Calculated properties

LiTh2(PO4)3 [Cc] by r²SCAN → P–O nearest-neighbor distance 1.52 Å, Li–O nearest-neighbor distance 1.98 Å, Th–O nearest-neighbor distance 2.31 Å
YMgRh4 [F-43m] by r²SCAN → orbital-resolved DOS at E_F for Y 4d (eV⁻¹ per Y atom) 0.28, orbital-resolved DOS at E_F for Rh 4d (eV⁻¹ per Rh atom) 0.81
Li4Tb3ErS8 [R-3m, No. 166] by r2SCAN shifted to the HSE06 gap → refractive index extrapolated to infinite wavelength 2.33, ion-clamped dielectric constant 5.45, 589 nm refractive index 2.45, long-wavelength refractive-index anisotropy 0.098, Δn(589 nm) 0.120, Abbe number V_d 15
alluaudite-type NaMn3(HPO4)2(PO4) by r2SCAN+U → ΔE_f -2.28 eV atom⁻¹
CsCo2SbBr8 [R-3, No. 148], 121Sb Mössbauer resonance by r2SCAN+rVV10 → δ(Sb) relative to InSb -9.56 mm/s, quadrupole coupling eQV_zz at the Sb site 0.14 mm/s, electric field gradient V_zz at Sb -0.33 ×10²¹ V/m², Sb quadrupolar asymmetry parameter η_Q 0.00
C18H32MnN2O8P2 [P-1, No. 2] by r2SCAN+rVV10 → depth of the other spin channel's band edge below the valence band maximum 2.48 eV, conduction band edge splitting ΔE_c between spin channels 0.02 eV
Li2MgSnS4 [I-4, No. 82] by r²SCAN → tin 5s occupation number per atom 1.1, band center ε_5s − E_VBM of occupied Sn states -7.59 eV, tin 5p occupation number per atom 2.0, sulfur 3p occupation number per atom 5.0, band center ε_3p − E_VBM of occupied S states -1.37 eV
Rb3Tm2Cu4Br13 [Pn-3, No. 201] by r2SCAN+rVV10 → size of the Cu NMR quadrupolar coupling C_Q 0.356 MHz, highest ν_NQR(Cu) 0.178 MHz